First-principles data

Task: estimate the r²SCAN result for a Zn atom (neighbours O at 1.91, 1.92 and 1.98 Å; H at 1.75 Å; nearest metal Zn at 3.09 Å; 1.75 Å from the defect) at interstitial H (charge 0; as H on metal; nearest metals Zn at 1.7 Å, Zn at 1.8 Å, Ga at 3.1 Å, Zn at 3.4 Å and Ga at 3.6 Å) in low-density amorphous InGaZnO4 (5.53 g/cm³) (remark: a learned potential made the glass; the structure isn't a minimum in HSE06; this form is never the stable one in HSE06).
Answer: spin-up minus spin-down s-electron count in the atomic PAW sphere -0.005 electrons, p component of the local spin magnetization in the PAW sphere 0.020 electrons and local d spin magnetization in the PAW sphere 0.052 electrons